Computed values

| Crystal | Symmetry | Theory | Result |
|---|---|---|---|
| orthorhombic HfZr14Ta | Amm2, #38 | r2SCAN meta-GGA | mean Bader charge (Hf) -0.14 e; mean Bader charge (Zr) 0.15 e; mean Bader charge (Ta) -1.98 e |
| tetragonal Ca2RhPd3Sb4 | P-4m2, #115 | r2SCAN meta-GGA | mean Bader charge (Ca) 1.47 e; mean Bader charge (Rh) -0.69 e; mean Bader charge (Pd) -0.73 e; mean Bader charge (Sb) -0.02 e |